Calculations on Bi1 Ca2 O6 Sc1 (space group #14) with the RPA on formation and cohesion (on r2SCAN's orbitals) yield an ACFDT-RPA formation energy of -2.69 eV atom⁻¹ and a RPA atomization energy per atom of 5.12 eV atom⁻¹.